First-principles data

At the r²SCAN+U level, Vac_Ni⁰ in triclinic nickel metavanadate (Wyckoff position 2i (0.01, 0.01, 0.67), Ni-rich limit) shows a defect formation energy of 5.3 eV. According to r2SCAN meta-GGA, the (001) surface of NdCrOSe2 in C2/m (ending in Se over Cr and, on the other side, ending in NdSe over O) has a mean surface energy of 0.88 J/m² and a mean tensile surface stress averaged over directions of 1.1 N/m. At the r2SCAN meta-GGA level, the (100) surface of Ga7AlAs8 in F-43m (ending in half a plane of Ga over 4 As, from the bulk band edges) shows an ionization energy of 4.9 eV. At the r2SCAN meta-GGA level, a single aluminum impurity atom in inverse perovskite Sc₃InN (remark: it replaces In; with a chemical potential of -1.95 eV for the replaced atom) shows a heat of solution from its element of -1.59 eV. When Bi (rhombohedral, R-3m) is measured, the work function is 4.34 eV. According to r²SCAN+rVV10, the (100) surface of Bi in Im-3m (ending in Bi over Bi) has a work function of 4.3 eV. According to HSE06 hybrid DFT, Ge on Zr's site next to interstitial O in monoclinic ZrO2 in P21/c has a metastable transition level above valence band (0/-1) of 3.25 eV, a metastable transition level below conduction band (0/-1) of 1.96 eV, a metastable transition level above valence band (-1/-2) of 1.80 eV, a metastable transition level below conduction band (-1/-2) of 3.41 eV, a metastable transition level above valence band (-2/-3) of 4.44 eV and a metastable transition level below conduction band (-2/-3) of 0.77 eV. At the r2SCAN meta-GGA level, a dilute Mn solute in L12 ScAl3 in Pm-3m (remark: it replaces Sc; with a chemical potential of -1.92 eV for the replaced atom) shows a heat of solution from its element of -0.21 eV. According to r2SCAN meta-GGA, the (010) facet of Ba₂Cu₃P₄ (barium copper phosphide) in Ibam (top layer Ba, then P and, on the other side, top layer Cu, then Ba) has a mean surface energy of 0.61 J/m² and a mean tensile surface stress averaged over directions of 0.5 N/m. At the r2SCAN meta-GGA level, the (101̄1) facet of PdHfF₆ (palladium hafnium fluoride) in R3̄ (top layer half a plane of Pd, then F) shows a filled surface states above valence top of 0.32 eV, an empty surface states below conduction bottom of 0.29 eV and a tensile surface stress averaged over directions of 0.1 N/m. According to r2SCAN meta-GGA, a substitutionally disordered alloy of Ba₃V₀.₅As₁.₅O₈ in R3̄m has a mean nearest neighbour distances (V–O) of 1.71 Å and a mean nearest neighbour distances (As–O) of 1.69 Å. According to r2SCAN meta-GGA, the (0001) facet of intermetallic Au₅Sn in R32 (top layer Au₂Sn, then 3 Au and, on the other side, top layer 3 Au, then Au₂Sn) has a mean surface energy of 0.74 J/m² and a mean tensile surface stress averaged over directions of 3.2 N/m. At the r²SCAN with HSE06 band edges level, Lu vacancy in LuBiO3 in Pnma (in the growth that favours it most) shows a formation energy with Fermi level in mid gap of -0.21 eV. At the HSE06 hybrid DFT level, the (101) facet of ordered Ge₀.₇₅Si₀.₂₅ in P4̄m2 (top layer GeSi, then 2 Ge, from the bulk band edges) shows an electron affinity of 4.2 eV. At the r²SCAN with HSE06 band edges level, V_N in SrMoN₃ (strontium molybdenum nitride) in P1 (on the 1a site, fractional coordinates 0.65, 0.38, 0.68) (remark: further charges may be stable) shows a unpaired electrons (charge +2) of 1 and a unpaired electrons (charge +1) of 0.00. According to HSE06 hybrid DFT, Sn_As in Ba₃As₂P₄O₁₆ in C2/c (remark: further charges may be stable) has a transition level above valence band (+1/-1) of 2.37 eV and a transition level below conduction band (+1/-1) of 3.80 eV. At the HSE06 hybrid DFT level, the (011) surface of SrS3 in Aea2 (ending in Sr over 2 S, from the bulk band edges) shows an electron affinity of 2.7 eV.